DFT results

Crystal & Case & Functional & Remark & Share of sites whose stable charge is -1 [%] & Share of sites whose stable charge is +1 [%] \\
\hline
single H trapped at an O vacancy in amorphous Ga–Zn–O with an Ga:Zn cation ratio of 5:1 & 24 sites able to capture electrons sampled, EF − E_CBM = 0 & HISS & a learned potential made the glass; not checked against measurements & 75 & 25 \\